DFT results

NiCu₃ (No. 139) / PET-OMat-S (machine-learned potential) / E_form 0.01 eV atom⁻¹
SrO2 (Immm), +2% uniaxial strain along [100] / DD-r2SCANH / theoretical band gap 6.01 eV
NaCl-type lanthanum monoxide, +3% biaxial strain in the (001) plane / r2SCAN meta-GGA / DOS near EF (about ±0.2 eV) 0.530 states/eV per atom / Fermi velocity averaged over the Fermi surface 6.779 10⁵ m/s / directionally averaged bare plasma frequency 6.448 eV / basal-plane Drude plasma energy ħω_p 6.389 eV / ωp ∥ c 6.566 eV / orientation-averaged ρλ product 9.012 10⁻¹⁶ Ω m²
YHf₂Al₆ (No. 191) / GGA-PBEsol (remark: without LO-TO splitting) / highest optical phonon frequency at Γ 433 cm-1
YHfPdCu (No. 216) / r2SCAN meta-GGA / E_form -0.37 eV atom⁻¹
Mg₃Hf₃Ir₃InGa₂ (No. 44) / HSE06 hybrid DFT / theoretical band gap 1.37 eV
Mo₃SnS₆Se₂ (No. 156) / r2SCAN+D3(BJ) / a-axis length 3.307 Å / unit cell dimension c 24.84 Å / density 5.343 g/cm3 / mean NN distance 2.469 Å
Rh₂Ni₂MgIn₃ (No. 69) / r2SCAN meta-GGA / mean nearest-neighbour (NN) distance of indium for a coordination number of 8 2.721 Å
Be3Mg5S6Se2 (P3m1) / MACE-MPA-0 (machine-learned potential) / min. optical phonon freq. at Γ (imag. as negative) 25.03 cm-1
Y₂AlInO₆ (No. 8), -3% biaxial strain in the (100) plane / GGA-PBEsol / strain energy 20.33 meV/atom / average in-plane normal stress (+ tensile, − compressive) -8.780 GPa
La₂O₂S (lanthanum oxysulfide) (No. 139) / GGA-PBEsol / highest zone-center phonon frequency of the computed cell 559.9 cm-1
Ba3SrGa4Si4 (P-6m2), -1.5% uniaxial strain along [0001] / PET-MAD-S 1.6 (machine-learned potential) / strain energy 1.602 meV/atom / uniaxial tensile stress (negative in compression) -1.314 GPa